Within r2SCAN, the (0001) facet of Sc4Pd2CuGa [R-3m] (Cu-terminated, with Sc beneath) is found to have a work function of 3.4 eV.